First-principles data

DFT (r2SCAN) gives Zn2AsI [I-42d] a magnetization M of 0.0 μB/atom.
r2SCAN+rVV10 predicts that ordered CuAlTe1.5S0.5 [C2] has a ρ of 5.04 g/cm³, an energy relative to competing phases of 33 meV/atom and a cohesive energy (E_coh) of 3.80 eV per atom.
DFT (r2SCAN) predicts that Ba2MnO4 [I4/mmm] has a shear modulus of elasticity of 56 GPa and a Young's modulus (Y) of 144 GPa.
hybrid DFT (HSE06) predicts that CuCdAlTe3 [I-42d] has a calculated electronic band gap of 1.8 eV.
G0W0 from HSE06 predicts that zinc tungstate [P2/c] has a minimum direct G0W0 band gap (HSE06 starting point) of 4.95 eV and a minimum direct gap minus fundamental gap (G0W0 on HSE06) of 0.09 eV.
r2SCAN+rVV10 gives dimorphite (tetraarsenic trisulfide) a shear modulus of elasticity of 7 GPa and a Young's modulus (Y) of 17 GPa.
r2SCAN+rVV10 predicts that LiMgAs [P4/nmm] has a magnetization M of 0.0 μB/atom.
DFT (r2SCAN) gives FeCo3Ni3 [R3m] a FM stabilisation energy with both spin configurations on a common structure of 16.6 meV per magnetic atom, a change in ferromagnetic stabilization energy per 1% increase in volume of 0.19 meV per magnetic atom, a volume expansion with ferromagnetically aligned spins relative to antiferromagnetically aligned spins of 0.13 % and a local moment size ratio mFM/m_AFM of 1.06.